Computed values

amorphous SiO2 with 4.1 OH per nm², etch step (*O)2Si(OH)2 + H3PO4(g) → (*O)Si(OH)2(OPO(OH)2) + *OH (H3PO4 breaking the Si-O back bond; once the site has reacted with 1 H2O), at the Si that starts bonded to O at 1.61, O at 1.63, O at 1.63 and O at 1.63 Å, whose 1.63 Å bond breaks, 1.45 nm² cell by transition-state theory on RPBE//r2SCAN+rVV10 (remark: r2SCAN+rVV10 missed its lab check on barriers; a higher saddle may lie on the way; one patch of a glass that a learned potential made; one site of one small amorphous model; the surface is metastable, as it has a lower form) => log10 of the elementary-step rate per free surface site in s⁻¹ from the gas at p = 1 Torr and T = 250 °C -12.0, log10 of the elementary-step rate per free surface site in s⁻¹ from the gas at p = 1 Torr and T = 600 °C -7.6, log10 of the forward rate constant (s⁻¹) at 25 °C, starting from the adsorbed reactant -12.0, log10 of the forward rate constant (s⁻¹) at 250 °C, starting from the adsorbed reactant -1.5, log10 of the forward rate constant (s⁻¹) at 600 °C, starting from the adsorbed reactant 4.0
Si(110), with one H on each top Si atom, etch step (*Si)(*SiH)SiF2 + HF(g) → (*Si)SiF3 + *SiH2 (HF breaking the Si-Si chain bond; once the site has reacted with 1 HF), 1.25 nm² cell by transition-state theory on HSE06-D3(BJ)//r2SCAN+rVV10 with a CCSD(T) cluster correction (remark: r2SCAN+rVV10 missed its lab check on barriers) => log10 of the elementary-step rate per free surface site in s⁻¹ from the gas at p = 1 Torr and T = 25 °C -19.4, log10 of the elementary-step rate per free surface site in s⁻¹ from the gas at p = 1 Torr and T = 250 °C -10.0, log10 of the elementary-step rate per free surface site in s⁻¹ from the gas at p = 1 Torr and T = 600 °C -4.9, log10 of the forward rate constant (s⁻¹) at 25 °C, starting from the adsorbed reactant -13.7, log10 of the forward rate constant (s⁻¹) at 250 °C, starting from the adsorbed reactant -3.0